DFT results

r2SCAN+rVV10 predicts that a surface Ru atom (bonded to H, 6 Al and 4 Ru, and to C of the adsorbate; level with the adsorbate-free surface's top heavy atom; one of 4 alike) beside intact adsorbed Ta(NMe2)5 on bare RuAl(110) (coverage 1.00 per nm²) (remark: at best metastable, as a reacted form is lower) has a bond length Ru-H of 1.96 Å, a shortest bond length Ru-Al of 2.56 Å, a longest bond length Ru-Al of 2.63 Å, a shortest bond length Ru-Ru of 2.95 Å, a longest bond length Ru-Ru of 3.09 Å and a bond length Ru-C (to the adsorbate) of 2.56 Å.
r2SCAN+rVV10 predicts that a surface Ru atom (bonded to H and 9 Ru, and to C of the adsorbate; level with the adsorbate-free surface's top heavy atom; one of 4 alike) beside intact adsorbed RuCp2 on bare Ru(0001) (coverage 0.99 per nm²) (remark: partly dissociated, with a bond stretched by over 18%; at best metastable, as a reacted form is lower) has a bond length Ru-H of 1.81 Å, a shortest bond length Ru-Ru of 2.59 Å, a longest bond length Ru-Ru of 2.76 Å and a bond length Ru-C (to the adsorbate) of 2.13 Å.